DFT results

| formula | space group | case | functional | remark | result |
|---|---|---|---|---|---|
| monoclinic Bi$_{3}$AsSe$_{3}$ | P2$_{1}$/m, monoclinic | valence-band holes | r2SCAN + spin-orbit coupling | The undoped crystal's own electrons and holes change the coefficient by 10 μV/K or more up to 10¹⁹ per cm³ at 300 K, up to 10²⁰ at 600 K and up to 10²⁰ at 900 K, and the second set's often at heavier doping and lower temperature too. Those values, of which some even have their sign reversed, hang on the gap, and on giving electrons and holes the same relaxation time. r2SCAN usually makes a gap too narrow. HSE06 gives these bands a gap of 0.04 eV | Seebeck coefficient at 600 K (doping 1e+18 per cm³) -26 μV/K; Seebeck coefficient at 600 K (doping 1e+19 per cm³) 32 μV/K |
| orthorhombic Ca$_{2}$TiO$_{4}$ | Pnma, orthorhombic | vanadium replacing Ti, in the growth environment that most promotes this defect | r2SCAN with HSE06 band edges | - | formation energy with Fermi level at valence band top (charge 0) 0.06 eV |